Q: What does DFT-r2SCAN give for Hf$_5$BN$_4$ [#87] (remark: −0.48 eV on another face)?
A: The r²SCAN ΔE$_{ads}$(H) is -0.20 eV.

Task: estimate the DFT-r2SCAN result for YRu2Ge2 [I4/mmm].
Answer: modulus of rigidity 67 GPa and Young's modulus of elasticity 175 GPa

Q: What does DFT-r2SCAN give for Mn$_2$Ga$_5$ [#127]?
A: The ρ is 7.32 g/cc, the energy relative to competing phases is 18 meV per atom, the cohesive energy (E$_{coh}$) is 3.10 eV atom⁻¹ and the total DOS at the Fermi energy is 0.35 per eV per atom.

Task: estimate the r2SCANh result for calcite-type iron(III) borate.
Answer: magnetic moment 0.0 μB/atom

Task: estimate the DFT-r2SCAN result for PbAl$_2$O$_5$ [#63].
Answer: modulus of rigidity 59 GPa and Young's modulus of elasticity 158 GPa

Task: estimate the r2SCAN+rVV10 result for Fe$_2$Nb$_5$VSe$_{20}$ [#6].
Answer: mean atomic volume 22 Å³ per atom

Task: estimate the r2SCAN+U result for CaFe$_2$Si$_4$O$_{12}$ [#5].
Answer: modulus of rigidity 68 GPa and Young's modulus of elasticity 172 GPa

Task: estimate the DFT-HSE06 result for strontium bismuth tantalum oxide [#139].
Answer: enthalpy of formation -2.4 eV atom⁻¹